DFT results

Si(110), with one H on each top Si atom, etch step (*Si)(*SiH)2SiH + HCl(g) → (*Si)(*SiH)SiHCl + *SiH2 (HCl breaking the Si-Si chain bond), 1.25 nm² cell by HSE06-D3(BJ)//r2SCAN+rVV10 (remark: not checked against measurements) -> E$_{ads}$ = E(surface + reactant) − E(surface) − E(reactant) -0.17 eV, reaction energy from separated reactants to product 0.11 eV
am-InGaZnO$_{4}$, In atom (neighbours O at 2.06, 2.12, 2.15, 2.19 and 2.38 Å; nearest metal Ga at 3.06 Å; 5.17 Å from the defect) at an O vacancy (charge +1; the missing O was bonded to 2 In, 1 Ga and 1 Zn; nearest metals In at 2.1 Å, In at 2.2 Å, Ga at 2.4 Å, Zn at 2.5 Å and In at 3.2 Å) by HSE06 on r2SCAN geometries (remark: not checked against measurements; a learned potential made the glass; this method's Ga and In couplings were 30 to 70% too small in two measured radicals; the isotropic part lacks core polarization; this form is never the stable one in HSE06) -> ¹¹⁵In Fermi contact hyperfine coupling 53.0 MHz, smallest-magnitude principal value of the ¹¹⁵In hyperfine tensor 51.4 MHz, intermediate-magnitude principal value of the ¹¹⁵In hyperfine tensor 51.4 MHz, principal hyperfine parameter A$_{ii}$ of ¹¹⁵In (largest in magnitude) 56.1 MHz
(2×2)-O/Ru(0001) (0.25 ML, hcp hollow), N atom (in C2H6N; bonded to 2 C, and to Ru of the surface) of reacted Sn(NMe2)4 (split into C6H18N3Sn (on Ru) and C2H6N (on Ru)), coverage 0.99 per nm² by r2SCAN ΔSCF on r2SCAN+rVV10 geometries (remark: not checked against measurements; other products may be lower) -> ΔBE(N 1s) relative to N bound to 2 C and Sn in TDMASn vapor after adding the pre-adsorption work function φ -0.88 eV, N 1s core-level shift excluding final-state screening (vs. N coordinated to 2 C and one Sn in Sn(NMe2)4 gas, adsorbate-free substrate work function added) 2.48 eV, final-state (screening) part of the N 1s shift (relative to N bonded to 2 C and Sn in gaseous Sn(NMe2)4, after adding the adsorbate-free surface's work function) -3.36 eV
low quartz (SiO$_{2}$), iron replacing silicon ($\mathrm{Fe_{Si}}$), in its lowest form at each charge by DD-r2SCAN (remark: not checked against measurements) -> relaxation volume in charge state 0 6.7 Å³
polar orthorhombic (Pca21) Hf$_{0.5}$Zr$_{0.5}$O$_{2}$ with Er on 12.5% of the cation sites and compensating vacancies on 3.12% of the O sites, stress-free, one quasi-random Hf14Zr14Er4O62 cell, uniform polarization reversal with the polar and spacer layers swapping roles by r2SCAN+rVV10 -> mean anion travel with respect to the cation sublattice 0.448 Å, path-averaged Z* per anion -1.99 e
gas-phase reaction Ca(mmp)2 → Ca(mmp) + mmp, mmp: 1-methoxy-2-methyl-2-propoxo by ωB97M(2)//PBE0-D3(BJ) (remark: not checked against measurements) -> bond dissociation enthalpy at 298 K 457.1 kJ/mol
slab model of the orthorhombic Pca21 Hf$_{0.5}$Zr$_{0.5}$O$_{2}$ (100) surface (free-standing, 6 cation layers), polar axis c, Hf and Zr in alternate planes, with 2 HCl taken up on each face per 26 Å² cell by r2SCAN+rVV10 (remark: not checked against measurements) -> surface energy σ (mean of both faces, relative to the crystal and free HCl at 0 K) -0.04 J/m2, excess energy over the bulk monoclinic (P21/c) polymorph and free HCl molecules at 0 K 28.5 meV per cation, total energy of the corresponding bulk phase relative to the bulk m-phase (P21/c) 38.7 meV per cation, ΔE$_{ads}$ per HCl vs. the bare slab (exothermic if negative) -1.522 eV
Mo(110) with one threefold-site O atom per two top-layer Mo atoms (2×1 periodicity), surface O atom (bonded to 3 Mo, and to Hf of the adsorbate; 0.1 Å above the adsorbate-free surface's top heavy atom; one of 2 alike) beside intact adsorbed Hf(OMe)4, coverage 0.89 per nm² by r2SCAN on r2SCAN+rVV10 geometries -> ground-state partial charge on O from Bader analysis -1.18 e, atoms-in-molecules (AIM) charge on O with the core vacancy present and its charge counted -0.79 e, range of initial-state O 1s core-level shifts among like atoms (max − min) 0.06 eV
amorphous HfO2 with 6.7 OH per nm², reaction [C4H4N]* + Hf(NMe2)4 → NMe2* + [C4H4N]Hf(NMe2)3 (Hf(NMe2)4 = tetrakis(dimethylamido)hafnium) at a full inhibitor layer of pyrrole (bound by pyrrole + OH* → C4H4N* + H2O; 3.3 per nm²), 1.19 nm² cell, gas at 10 Pa by transition-state theory on HSE06-D3(BJ)//r2SCAN+rVV10 (remark: not checked against measurements; from a constrained structure, not a true saddle; one patch of a glass that a learned potential made; the constraint may raise the top; with estimated vibrations) -> log k (base 10, k in s⁻¹) for the surface reaction from the adsorbed state at 250 °C -7.9
CH$_{3}$CH$_{2}$CH$_{2}$CH$_{3}$ adsorbate on a Mo/Si-terminated (110) slab of tetragonal MoSi$_{2}$ by rev-vdW-DF2 (remark: this method missed its lab check) -> ΔE$_{ads}$ (negative for stable adsorption) -0.56 eV, E$_{f}$ (vs. CH$_{4}$(g), H$_{2}$(g)) 1.40 eV
Si(nPr)Cl3 adsorbed on hydroxylated anatase TiO2(001), with 4.7 terminal OH per nm², coverage 0.78 per nm², intact by r2SCAN+rVV10 (remark: not checked against measurements; the real surface's reconstruction is left out) -> binding energy to the surface (negative if bound) -0.83 eV
beta-Si$_{3}$N$_{4}$, gold replacing silicon ($\mathrm{Au_{Si}}$), charge -1, atom: Au with 4 N at 1.97 to 2.22 Å, part of the defect by r2SCAN ΔSCF (remark: such values missed their lab check, which had only other elements; the ground state's spin is unsure; the frozen core may make Au's shifts too large; less sure, as charge may have moved towards the hole) -> Au 4f binding energy minus that of gold substituting for silicon in charge state -3 2.57 eV, final-state contribution to the Au 4f core-level shift relative to Au on the Si site in charge state -3 -0.56 eV
amorphous Al2O3 with 7.2 OH per nm², reaction O-H* + MoOCl4 → O-MoOCl3* + HCl at a full inhibitor layer of acetylacetone (enol) (bound by Hacac + OH* → C5H7O2* + H2O; 3.6 per nm²), less one molecule per cell,, 1.11 nm² cell, gas at 10 Pa by transition-state theory on rev-vdW-DF2//r2SCAN+rVV10 (remark: not checked against measurements; from a constrained structure, not a true saddle; one patch of a glass that a learned potential made; the slab has a lower form; with estimated vibrations) -> Arrhenius parameter E$_{a}$ for the rate constant from the adsorbed state at 400 °C 0.24 eV, log k (base 10, k in s⁻¹) for the surface reaction from the adsorbed state at 400 °C 10.5, log10 of the backward rate constant (s⁻¹) at 400 °C 9.2, log10 of the probability of reaction per gas-surface collision at 400 °C -2.2
F-substituted C54-TiSi$_{2}$(131) (one Ti site, 4.6 Å below the Si/Ti-terminated surface), axes a < b < c, F relaxes off the site by rev-vdW-DF2 (remark: this method missed its lab check on pure metals; a host atom moved far off its site) -> formation energy of substitutional F on the Ti site relative to HF(g) − 1/2 H$_{2}$(g) and Ti(s) 4.17 eV
AlH(N(CH3)2) adsorbed on W(110) by rev-vdW-DF2 -> net Bader charge of the adsorbate 0.11 e, ΔΦ (after minus before adsorption) at one adsorbate per 1.14 nm² -0.79 eV, highest harmonic vibrational frequency of the adsorbate 2971 cm⁻¹
the aqueous cleavage of the Si-Ge bond of SiH2F-GeH3 (a cluster model of SiGe) by HF2⁻, 3 further explicit waters, etchant at 1 mol/L, associative path by ωB97M-V/C-PCM//B3LYP-D4 (remark: this method missed its lab check) -> Gibbs free energy change from the separated reactants to the product complex at 25 °C -103.1 kJ/mol
Li + V system (two neutral atoms in free space), lowest electronic state found, relative to the separate atoms by scalar-relativistic PBE0 (remark: not checked against measurements) -> pair interaction energy at an interatomic distance of 2.2 Å -0.600 eV
O$_{2}$ interstitial in amorphous Ga-Zn oxide with a cation ratio of Ga:Zn = 2:1, at a site beside a void where it rests at charge 0 as a triplet O2 molecule, with O bonded to no metal, and O bonded to no metal by r2SCAN (remark: a learned potential made the glass; not checked against measurements, and a related check on crystals missed; one site in one model) -> (2-/0) CTL below the CBM 0.41 eV, (-/0) CTL below the CBM 0.29 eV, (2-/-) CTL below the CBM 0.53 eV
dmap adsorbed on Al/Ni-terminated NiAl(110), dmap: 1-dimethylamino-2-propoxide by optB88-vdW//rev-vdW-DF2 (remark: the same calculation in rev-vdW-DF2 missed its lab check) -> energy of formation from CH$_{4}$(g), H$_{2}$O(g), NH$_{3}$(g) and H$_{2}$(g) 2.74 eV
H-atom loss on electron ionization of gaseous AlH(OH)$_{2}$ (products: Al(OH)$_{2}$⁺ + H + 2 e⁻) by B2GP-PLYP-D3(BJ)//ωB97X-D3(BJ) (remark: not checked against measurements; a structure keeps a stray imaginary mode) -> minimum energy thermochemically required for the reaction at 0 K 10.81 eV
hydrolysis of the Si-H bond of Si(GeH$_{3}$)(SiH$_{3}$)$_{2}$-H (SiGe cluster model) in water, 3 further explicit waters, in pure water, associative path by ωB97M-V/C-PCM//B3LYP-D4 (remark: this method missed its lab check) -> free energy of the pre-reaction complex with respect to the isolated reactants at 25 °C 34.5 kJ/mol, G$_{rel}$ of the intermediate (adduct, 25 °C, separated reactants as reference) 123.7 kJ/mol, TS2 free energy referenced to the infinitely separated reactants (Si–H bond rupture and 2-fold H transfer, 25 °C) 149.0 kJ/mol, Gibbs free energy change from the separated reactants to the product complex at 25 °C -21.4 kJ/mol
a-SiCN:H with 39 at.% H (modeled as Si$_{36}$N$_{22}$C$_{28}$H$_{54}$), one Ar atom, at one cell's lowest site, centred 2.23 Å from the nearest atom of the undisturbed glass, closest contact Ar to H 2.72 Å, at rest by r2SCAN+rVV10 (remark: the glass is a bond-switching model) -> highest harmonic normal-mode frequency of the gas species with the glass network fixed 90 cm⁻¹, 2nd highest harmonic frequency from the guest-only partial Hessian 70 cm⁻¹, 3rd highest harmonic vibrational wavenumber of the guest in the rigid glass 50 cm⁻¹
Rh in Fm-3m, vacancy-mediated jump of one V solute atom into an adjacent vacant Rh site, 2.69 Å jump with fractional vector 0, 0.5, 0.5 by PBEsol (remark: not checked against measurements; not relaxed in its magnetic state) -> activation barrier for the jump 1.66 eV
gaseous SbF2, name: antimony difluoride by B2GP-PLYP-D3(BJ)//ωB97X-D3(BJ) (remark: not checked against measurements) -> IE_v 8.71 eV, adiabatic ionisation energy 8.63 eV, vertical electron affinity EA_v 1.16 eV, adiabatic electron affinity EA_ad 1.34 eV, vertical detachment energy of the anion 1.44 eV